- adsorbed Pt monomer at a type-B step (triangular microfacet) on Cu(111): PBEsol (remark: the adatom is metastable, as it's lower once it enters or rearranges the surface) E(step foot) − E(terrace) -1.104 eV